First-principles data

rutile SnO2 (space group P42/mnm), Cd on Sn's site, charge 0, spin 1, about D2h symmetry, nucleus: Sn with 6 O at 2.06 Å, 3.72 Å from the atom with the most spin, mean of 4 alike | hybrid DFT (HSE06) (remark: the isotropic part lacks core polarization) | smallest-magnitude principal value of the ¹¹⁹Sn hyperfine tensor: 8.79 MHz | A(¹¹⁹Sn) principal value (middle in magnitude): 9.48 MHz | tin-119 hyperfine tensor eigenvalue with the largest absolute value: 9.59 MHz